Calculated properties

At the LDA level, monoclinic CdGeNa2S2Se2 (space group C2, No. 5) shows an electron effective mass of 0.44 m_e.
According to optB88-vdW, ZrTi4HfN6 (space group P3m1) has a density of states within about 0.4 eV of the Fermi level of 0.403 states/eV per atom.
According to PBEsol+DMFT, WRh2Al (space group P4/mmm) has a largest lasting moment of a d shell in the paramagnet of 0.040 μB, a largest instantaneous moment of a d shell of 1.196 μB and a mass enhancement of the quasiparticles of 1.055.
At the PBEsol level, tetragonal AgIn3Rh2 (space group P4/mmm, No. 123) shows an elastic constant C33 of 128.5 GPa, an elastic constant C44 of 49.00 GPa, a Drude plasma energy (mean over directions) of 5.146 eV, a Drude plasma energy (in the basal plane) of 4.879 eV, a Drude plasma energy (along c) of 5.642 eV and a resistivity times mean free path, ρλ (mean over directions) of 13.28 10⁻¹⁶ Ω m².
At the r2SCAN level, monoclinic BiLaNa2Se4 (space group P2/m, No. 10) shows a lowest optical phonon at the zone centre (negative if imaginary) of 40.62 cm⁻¹.
According to r2SCAN+D4, NaH3N3C3O3Cl (space group R3m) (-2.25% biaxial strain in the (0001) plane) has an energy relative to the unstrained cell of 2.863 meV/atom and a mean in-plane stress, positive in tension of -1.584 GPa.
At the vdW-DF level, tetragonal AgV (space group P4/nmm, No. 129) (same cell size and shape as TiAg) (remark: doubtful) shows a mean Fermi velocity of 2.874 10⁵ m/s.
According to PBEsol, orthorhombic ordered Cs0.5Rb1.5Te0.75Se0.25 (space group Fmm2, No. 42) has a hole mass (harmonic mean over directions) of 1.966 m_e, a shear modulus (Hill average) of 5.37 GPa, a Young's modulus (Hill average) of 14.15 GPa, a highest zone-centre vibration of the computed cell of 93.32 cm⁻¹, an energy of mixing from CsRb3Te2 and CsRb3Se2 in the P-4m2 structure of 4.182 meV/atom and a Poisson's ratio (Hill average) of 0.317.
According to r2SCAN+D3(BJ), rhombohedral ordered Hf0.25Zr0.75F2 (space group R3m, No. 160) has an electron effective mass of 0.90 m_e.
At the HSE12 level, trigonal As2GaIn2Sb (space group P3m1, No. 156) ([0001] axis strained by +1.6%, remaining dimensions unchanged) shows a density of states within about 0.2 eV of the Fermi level of 0.030 states/eV per atom.
According to r2SCAN, Ir2CuZn (space group P4mm) has a lowest optical phonon at the zone centre (negative if imaginary) of 109.7 cm⁻¹.
According to PBEsol, hexagonal BaSn3Zn2 (space group P6/mmm, No. 191) has a bulk modulus of 47 GPa.
According to r2SCAN, Be2Zn2TeSe3 (space group Pm) (-2% biaxial strain in the (100) plane) has a static dielectric constant of 8.7.
At the GFN1-xTB (tight binding) level, MgTi2O4 (space group Fd-3m) (+3% biaxial strain in the (110) plane, other dimensions held) shows a density of states within about 0.4 eV of the Fermi level of 1.227 states/eV per atom, an energy relative to the unstrained cell of 14.29 meV/atom and a mean in-plane stress, positive in tension of 7.156 GPa.
At the PET-MAD-S 1.6 (machine-learned potential) level, tetragonal ordered Mg0.2Zn0.8Se (space group I-4m2, No. 119) (under biaxial strain of -3% in the (001) plane) shows a volume of 22.8 Å³/atom.
At the r2SCAN-L level, cubic AgCd2Sc (space group Fm-3m, No. 225) shows a formation energy of -0.16 eV/atom.
According to PBEsol, monoclinic Cd2Hg2MgS6Zn (space group Cm, No. 8) (remark: without LO-TO splitting) has a highest zone-center phonon of 352 cm-1.
According to r2SCAN, cubic platinum ditelluride (space group Fd-3m, No. 227) has a lowest optical phonon at the zone centre (negative if imaginary) of 52.87 cm⁻¹, a mean lattice thermal conductivity at 300 K of 12.03 W/(m K) and a mean lattice thermal conductivity at 300 K with a single isotope of each element of 12.28 W/(m K).
At the OFR2 level, hexagonal aluminium diboride (space group P6/mmm, No. 191) shows a volume of 8.6 Å³/atom.
According to SevenNet-l3i5 (machine-learned potential), NbRuMo4 (space group Cmmm) (remark: without LO-TO splitting) has a highest zone-center phonon of 209 cm-1.
At the LDA level, tetragonal ordered KAl0.5In0.5Te2 (space group I-42m, No. 121) shows an elastic constant C13 of 11.27 GPa, an elastic constant C33 of 65.64 GPa, an elastic constant C44 of 13.49 GPa, a Poisson's ratio (Hill average) of 0.246, a longitudinal speed of sound in a polycrystal of 2.997 km/s and a transverse speed of sound in a polycrystal of 1.740 km/s.
According to r2SCAN+D3(BJ)-ATM, tetragonal AlInYZr (space group P4mm, No. 99) has a density of states within about 0.2 eV of the Fermi level of 0.716 states/eV per atom and a mean Fermi velocity of 3.380 10⁵ m/s.
At the r2SCAN level, cubic InSbSn (space group F-43m, No. 216) shows a density of 6.089 g/cm³, a mean distance to the nearest neighbour of 3.157 Å, a lattice constant a of 7.291 Å and a mean distance from the Sb site to its 4 nearest neighbours of 3.157 Å.
According to r2SCAN, rhombohedral ordered LiHgP0.5Sb0.5 (space group R3m, No. 160) (-1% [1-100] uniaxial strain) has a density of states within about 0.2 eV of the Fermi level of 0.064 states/eV per atom, an energy relative to the unstrained cell of 0.396 meV/atom and a uniaxial stress, positive in tension of -0.579 GPa.